First-principles data

Within r²SCAN+rVV10, the (10$\bar{1}$0) surface of FePt$_6$V$_2$ [P$\bar{6}$2m] (12.7 Å film) (remark: not the ground state) is found to have a total magnetic moment per atom of 0.62 Bohr magnetons per atom.

Within BEEF-vdW, the (110) surface of Co$_2$Pt [I4/mmm] (5.6 Å film) is found to have a total magnetic moment per atom of 1.36 Bohr magnetons per atom.